AlN(11-20) clean surface, neutral B atom on Al's site, 1.07 nm² cell by r2SCAN+rVV10 → avg. B-host bond length (top atomic layer) 1.49 Å, mean B–host bond length with B one atomic layer below the topmost layer 1.65 Å, mean B–host bond distance with B in the 3rd atomic layer 1.67 Å, mean host–B bond length, layer 4 1.67 Å, mean length of the B atom's bonds to the host in the fifth atomic layer 1.67 Å